Computed values

Formula & Space group & Case & Method & Remark & Result \\
\hline
monoclinic HfO2 & P21/c & Si on Hf's site, net spin 1 μB at charge +1 and 0 μB at charge 0 & DD-r2SCAN & such values missed their lab check & ħΩ (charge +1, +1/0 configuration coordinate) 28 meV; reorganisation energy λ for q = 0, starting at the q = +1 equilibrium geometry 1.64 eV; Huang–Rhys factor on the q = 0 potential energy surface, starting from the q = +1 structure 47; ħΩ (charge 0, +1/0 configuration coordinate) 31 meV; photoluminescence linewidth at 0 K for recombination of a conduction-band electron with the defect in charge state +1 0.63 eV \\
monoclinic (P21/c) Hf0.5Zr0.5O2 with Ti on 6.25% of the cation sites & - & clamped to the polar phase's (001) plane at 0% biaxial strain, in its own lowest orientation, one quasi-random Hf15Zr15Ti2O64 cell & r2SCAN & not checked against measurements & ⟨ε^S⟩, static relative permittivity 20.3; static permittivity normal to the film at fixed strain, with its long axis along the film's normal and its twofold axis in the film's plane 16.7; average high-frequency dielectric constant ε$_∞$ 4.85; lowest principal static dielectric constant at constant strain 16.2; intermediate principal static dielectric constant (strain-clamped) 22.2; highest principal static relative permittivity at constant strain 22.6 \\
H loss from SiH$_4$* to form SiH$_3$* and H* on the Si-terminated (111) facet of C54-type TiSi$_2$ already bearing 7.3 Cl adatoms per nm² & - & in-plane cell area 1.36 nm² & harmonic transition-state theory on optB88-vdW//rev-vdW-DF2 & the same calculation in rev-vdW-DF2 missed its lab check on clean surfaces' barriers; the layer has a lower arrangement that the search missed; the surface itself rearranges; counts from the reactant's rearranged layer; the top may be too high, as its layer is in a higher form than the reactant's; may include a further rebuilding of the surface; any barrier to entering the layer is left out & log10 γ (reaction probability per gas-phase collision with the surface, no blocking by the layer, 300 °C) -6.1 \\
wurtzite AlN alloyed with Mg and Hf at 8.33% and 8.33% of the cation sites, respectively & - & (0001)-oriented film at +2% biaxial strain, single Al$_{40}$Mg$_4$Hf$_4$N$_{48}$ special quasirandom structure, monodomain & r2SCAN+rVV10 & not checked against measurements & piezoelectric coefficient e$_{33}$ 2.44 C/m²; piezoelectric coefficient e$_{31}$ -0.57 C/m²; piezoelectric coefficient e$_{15}$ -0.17 C/m²; thin-film piezoelectric stress constant e31,f (clamped) -1.71 C/m² \\
wurtzite indium nitride & P6$_3$mc, hexagonal & interstitial Zn atom & r2SCAN & - & Q$_{Bader}$(Zn), q = +2 0.95 e \\
TiN(111), with a full layer of O in the places of the next N, and H on one O in three & - & C atom (in C6H18HfN3; bonded to 3 H and N; one of 6 alike) of the adsorbed product of the step O-H* + Hf(NMe2)4 → O-Hf(NMe2)3* + HNMe2, coverage 1.08 per nm² & PBEsol ΔSCF on r2SCAN+rVV10 geometries & not checked against measurements; an idealized termination; the product may have lower forms; the hole is probably overscreened in this small cell & BE(C 1s) + Φ(adsorbate-free surface) − BE(C 1s, C bonded to 3 H and N in Hf(NMe2)4 gas) -1.21 eV \\
reaction Co(CH$_3$CH(CH$_2$)NC(CH$_3$)NCH(CH$_3$)CH$_3$)* → Co* + CH$_3$CH(CH$_2$)NC(CH$_3$)NCH(CH$_3$)CH$_3$* on Co/Si-terminated CoSi(100) & - & - & harmonic transition-state theory on optB88-vdW//rev-vdW-DF2 & the same calculation in rev-vdW-DF2 missed its lab check on barriers; DFT didn't follow the whole path & lg(k$_{fwd}$/s⁻¹) at 200 °C 1.7; lg(k$_{fwd}$/s⁻¹) at 300 °C 3.5; lg(k$_{fwd}$/s⁻¹) at 400 °C 4.9; log10 of the reverse rate constant in s⁻¹ at 300 °C, per site at unit coverages 6.4 \\
Ru on Si's site in a stack of amorphous SiO2 between Ru(0001) electrodes with 1.1 more O per nm² & - & distance 2.1 Å to the electrode's outermost atomic plane, interface 1, bonds to 4 O, 10.5×10¹³ cm⁻² & r2SCAN & one site in one model; includes another atom's leaving its site; only its sign was checked against measurements & electron Schottky barrier shift (positive if the effective work function rises) 0.74 eV \\
the reaction Ti(CH3)Cl3(g) + Al(CH3)3(g) → TiAl(s) + 1/2 C2H6(g) + 3 CH3Cl(g) & - & - & rev-vdW-DF2 & this method missed its lab check, putting depositions too far uphill & electronic energy of reaction 2.99 eV; Gibbs free energy of reaction at 200 °C and 1 bar partial pressure of each gas 2.61 eV; Gibbs free energy of reaction at 300 °C and 1 bar partial pressure of each gas 2.51 eV; Gibbs free energy of reaction at 400 °C and 1 bar partial pressure of each gas 2.42 eV \\
cubic cadmium telluride (CdTe) & F$\bar{4}$3m, cubic & 1/2[1$\bar{1}$0](111) slip, on the shuffle plane, electron density n$_e$ = 10×10²⁰ /cm³ (free carriers) & PBEsol on r2SCAN geometries & not checked against measurements & γ$_{us}$ (normal and lateral relaxation) 202 mJ/m² \\
interstitial O in a stack of amorphous HfO2 and amorphous SiO2 between TiN(001) electrodes with 1.7 more O per nm² & - & 3.2 Å inside the electrode from interface 1 (with the amorphous HfO2), 8.6×10¹³ per cm² & LAK & one site in one model; not checked against measurements & E$_{form}$ (E$_F$ = electrode Fermi level, μ referenced to molecular O$_2$) 1.74 eV \\
hexafluoroacetylacetone (enol) adsorbed on hydroxylated wurtzite ZnO(10-10), with 3.0 terminal OH, 3.0 bridging OH and 3.0 H2O per nm² & - & adsorbed without dissociation, 0.75/nm² & rev-vdW-DF2//r2SCAN+rVV10 & not checked against measurements; at best metastable, as a reacted form is lower in r2SCAN+rVV10 & adsorption energy E$_{ads}$ (negative = exothermic) -0.50 eV \\
amorphous InZnO_x (In/Zn = 2/1) & - & Zn atom (bonded to 4 O; to 5 O without the defect; 3.92 Å from the defect) at interstitial H (charge -1; as a hydroxyl; nearest metals In at 2.5 Å, In at 2.8 Å, In at 2.8 Å, In at 3.1 Å and In at 3.4 Å) & r2SCAN & not checked against measurements; a learned potential made the glass; metals trap two of the electrons, and in HSE06 such forms are almost never as stable as charge +1; includes a lasting rearrangement of the glass; without the cell's charged background, about 0.2 eV higher per unit of positive charge; with the core hole its sign may differ & initial-state zinc 1s core-electron binding energy minus its mean value in the film without defects 0.28 eV; Zn 1s binding energy shift in the initial-state approximation, relative to the same atom without the defect 0.78 eV \\
gas-phase dissociative ionization e⁻ + SiCl2(OtBu) → SiCl2⁺ + OtBu + 2 e⁻ & - & - & PBE0-D3(BJ)//ωB97X-D3(BJ) & not checked against measurements & thermodynamic threshold energy at 0 K 12.59 eV \\
Hf(MeCp)2Me(OMe) adsorbed on hydroxylated monoclinic ZrO2(-111), with 4.5 bridging OH per nm² & - & adsorbed without dissociation, 0.75/nm² & r2SCAN+rVV10 & not checked against measurements & adsorption energy E$_{ads}$ (negative = exothermic) -1.63 eV \\
gas-phase reaction Si(CH3)3(NHSi(CH3)3) + Si(NH2)4 → Si(CH3)3(NH2) + Si(CH3)3(NHSi(NH2)3) & - & second reactant: a molecular model of an amino group; surface modeled: silicon nitride & PW6B95-D3(BJ)//ωB97X-D3(BJ) & not checked against measurements & Δ$_r$H(298 K) 1.7 kJ/mol \\
cubic tungsten (W) & Im$\bar{3}$m, cubic & interstitial N atom & r2SCAN & not checked against measurements & relative formation energy of N (most stable site = 0) 0.00 eV \\
gaseous Zr(NEt2)4 & - & name: tetrakis(diethylamido)zirconium & ωB97M-V//ωB97X-D3(BJ) & not checked against measurements & vertical ionisation energy (VIE) 7.14 eV; AIE 6.65 eV \\
MoOI$_3$ on Si-precovered Mo(110) (14.3 Si/nm²) & - & in-plane cell area 1.12 nm² & rev-vdW-DF2 & - & smallest bond length between Mo of the adsorbate and Si of the surface 2.42 Å; smallest bond length between I of the adsorbate and Si of the surface 2.95 Å; smallest bond length between O of the adsorbate and Si of the surface 1.69 Å; longest Mo-I bond length in the adsorbate 2.89 Å; d(Mo–O) in the adsorbate 2.48 Å \\
the reaction CC(CF3)O* → CF3CO* + C* on Rh(211) & - & - & RPBE//rev-vdW-DF2 & - & reaction barrier measured from the adsorbed reactant 1.01 eV \\
CF$_4$ on am-SiO$_2$ with a surface Si-CH$_3$ concentration of 4.1×10¹⁴ cm⁻² & - & adsorbed without dissociation, 0.69/nm² & RPBE-D3//r2SCAN+rVV10 & not checked against measurements; one small patch, and a learned potential made the glass & adsorption energy E$_{ads}$ (negative = exothermic) -0.22 eV \\
an isolated pair of neutral Sn and Au atoms & - & lowest electronic state found, spin-unrestricted & scalar-relativistic r2SCAN & - & N↑ − N↓ at 1.6 Å separation 1; N↑ − N↓ at 1.8 Å separation 1; N↑ − N↓ at 2 Å separation 1; N↑ − N↓ at 2.2 Å separation 1; N↑ − N↓ at 2.4 Å separation 1 \\
amorphous Si3N4 with 4.3 NH2 and 4.3 NH per nm² & - & etch step (*N)2SiF2 + HF(g) + NH3(g) → (*N)SiF3 + *NH + NH3(g) (HF breaking the Si-N back bond, with NH3 as the proton's relay; once the site has reacted with 1 HF), at the Si that starts bonded to F at 1.59, F at 1.61, N at 1.73 and N at 1.75 Å, whose 1.75 Å bond breaks, 1.16 nm² cell & r2SCAN+rVV10 & one patch of a glass that a learned potential made; one site of one small amorphous model; the surface is metastable, as it has a lower form & zero-point energy term ΔZPE in the reaction barrier from the adsorbed state 0.09 eV; ΔE$_{ZPE}$ of the transition state vs. separated reactants 0.24 eV; ΔZPE for co-adsorption of both molecules prior to reaction 0.16 eV \\
amorphous In-Ga-Zn-O (In:Ga:Zn = 5:1:6) & - & Zn atom (bonded to 4 O at 1.90 to 2.03 Å), non-defective cell, melt-quench realization 3 & r2SCAN with semicore states & such values missed their lab check; a learned potential made the glass & ⁶⁷Zn quadrupole coupling C_Q (eQV_zz/h) -20.2 MHz \\
vacancy-compensated Y-doped ZrO$_2$ (monoclinic, P21/c) with 6.25% Y on cation sites and 1.56% vacancies on O sites & - & epitaxially strained to the (001) plane of the polar phase at +3% biaxial strain, in its own lowest-energy orientation, single Zr$_{30}$Y$_2$O$_{63}$ SQS & r2SCAN & not checked against measurements & ⟨ε^S⟩, static relative permittivity 20.2; clamped out-of-plane static permittivity, with the long and twofold axes both in the film plane 21.9; average high-frequency dielectric constant ε$_∞$ 4.74; lowest principal static dielectric constant at constant strain 17.6; intermediate principal static dielectric constant (strain-clamped) 21.2; highest principal static relative permittivity at constant strain 22.0 \\
an O vacancy near the interface of amorphous SiO2 on amorphous InGaZnO4 (model 2) & - & 0.5 Å into the amorphous InGaZnO4 from interface 2, at a site bonded to 2 In + 1 Si & HSE06 & one site in one model; shallow levels aren't counted; the defect moves or rebonds away from this site; a lower structure may be missing & lowest-formation-energy charge state across the whole amorphous InGaZnO$_4$ band gap 2 e \\
diamond cubic silicon & Fd$\bar{3}$m, cubic & Te at a substitutional site, charge +1, spin 1/2, about Td symmetry, nucleus: Si with 4 Si at 2.36 Å, 4.49 Å from the atom with the most spin, mean of 6 alike & r2SCAN on HSE06 geometries & probably depends on the cell's size; sensitive to the k-mesh & spin-up minus spin-down electron count in the atom's Voronoi cell 0.001 electrons \\
Si$_{36}$N$_{22}$C$_{28}$H$_{54}$ model of a-SiCN:H at 39 at% H & - & reaction Si-H + H2S → Si-SH + H2 of one molecule with one Si-H bond, at one Si–H bond of length 1.5 Å chosen for a low saddle-point energy, with nearest neighbours 2 H, 1 N and 1 C for the attacked atom and 1 Si for the leaving atom & PBE0-D3(BJ) on r2SCAN+rVV10 geometries & not checked against measurements; the glass is a bond-switching model & initial-state energy (molecule next to the bond) referenced to the free gas and the bare glass -0.47 eV \\
CH$_3$CH(CH$_3$)NCH$_2$ adsorbate on the Al/Ni-terminated NiAl(110) facet & - & - & rev-vdW-DF2 & - & smallest bond length between C of the adsorbate and Ni of the surface 1.98 Å; smallest bond length between N of the adsorbate and Al of the surface 2.01 Å; longest C-N bond length in the adsorbate 1.50 Å; d(C–C) in the adsorbate 1.52 Å \\
gas-phase dissociative electron attachment e⁻ + RhMeF → RhF⁻ + CH3 & - & - & ωB97M-V//ωB97X-D3(BJ) & not checked against measurements; a ground state's spin is unsure & thermodynamic threshold energy at 0 K 1.01 eV \\
aqueous [VO(NH$_3$)(H$_2$O)$_4$]²⁺ ion & - & octahedral, one unpaired electron & ωB97M-V/SMD//B3LYP-D4 with 12 explicit outer waters & - & total IAO charge of the explicit outer hydration shell 0.62 e \\
a-InGaZnO$_4$ (cooling rate 270 K/ps) & - & Ga atom (bonded to 4 O; 3.78 Å from the defect) at an O vacancy (charge 0; the missing O was bonded to 1 In, 1 Ga and 2 Zn; nearest metals Ga at 1.5 Å, In at 1.9 Å, Zn at 2.2 Å, Zn at 2.5 Å and In at 3.5 Å) & HSE06 on r2SCAN geometries & such values missed their lab check; a learned potential made the glass; the sign means little, as η is near 1 & quadrupole interaction constant C_Q of the ⁷¹Ga nucleus -16.1 MHz \\